| Crystal | Symmetry | Functional | Mixing energy relative to YPtSb and LuPtSb in the F4̄3m structure [meV per atom] |
|---|---|---|---|
| YLu₃Pt₄Sb₄ | #215 | LDA | 0.831 |